Calculated properties

Within PET-OMat-S (machine-learned potential), intermetallic TiVMnCo (P4mm, tetragonal) is found to have a single-crystal elastic constant C44 of 68.57 GPa, a Poisson's ratio νH in the Hill approximation of 0.315, a polycrystalline longitudinal sound velocity of 6.401 km s⁻¹, a polycrystalline shear wave velocity of 3.328 km s⁻¹ and a Debye temperature from elastic constants of 477.9 K.